## iron orthotitanate (P2/c)
r2SCAN+U results
largest atomic magnetic moment: 3.40 μ_B
volume magnetization μ_0M: 0.00 T
FM stabilisation energy against the most favourable competing order: -13 meV per magnetic atom
experiment: Fe2TiO4 (phase not stated): ordered moment = 4.2 μB (for Fe, 4.2 K); Fe2TiO4 (ulvöspinel, Fd-3m): saturation moment per atom = 0.029 μB (in a saturating field, approximate; weak net moment of a nominal antiferromagnet)

## Sr3O(O2)3 (P63/mcm)
DFT-r2SCAN results
largest atomic magnetic moment: 0.49 μ_B
volume magnetization μ_0M: 0.15 T
abs((N_↑ − N_↓)/(N_↑ + N_↓)) at E_F: 100 %
FM stabilisation energy against the most favourable competing order: 76 meV per magnetic atom

## BiTa2S7 (Pm)
r2SCAN+rVV10 results
largest atomic magnetic moment: 0.06 μ_B
volume magnetization μ_0M: 0.00 T
abs((N_↑ − N_↓)/(N_↑ + N_↓)) at E_F: 2 %
FM stabilisation energy against the most favourable competing order: 4 meV per magnetic atom

## Y5Si2 (Pmc21)
DFT-r2SCAN results
largest atomic magnetic moment: 0.18 μ_B
volume magnetization μ_0M: 0.00 T
abs((N_↑ − N_↓)/(N_↑ + N_↓)) at E_F: 0.00 %
FM stabilisation energy against the most favourable competing order: -6 meV per magnetic atom

## Ca2La3Fe2Nb2P2N7 (I4/mmm)
DFT-r2SCAN results
largest atomic magnetic moment: 2.61 μ_B
volume magnetization μ_0M: 0.00 T
abs((N_↑ − N_↓)/(N_↑ + N_↓)) at E_F: 0.00 %
FM stabilisation energy against the most favourable competing order: -382 meV per magnetic atom

## YVS3 (C2/m)
r2SCAN+rVV10 results
remark: the magnetic order is undecided
largest atomic magnetic moment: 1.69 μ_B
volume magnetization μ_0M: 0.22 T
FM stabilisation energy against the most favourable competing order: 0.4 meV per magnetic atom

## potassium manganate (Pnma)
r2SCANh results
remark: the magnetic order is undecided
largest atomic magnetic moment: 0.78 μ_B
volume magnetization μ_0M: 0.10 T
FM stabilisation energy against the most favourable competing order: 0.0 meV per magnetic atom

## MnGa(AsO4)2 (C2/c)
DFT-HSE06 results
largest atomic magnetic moment: 3.25 μ_B
volume magnetization μ_0M: 0.25 T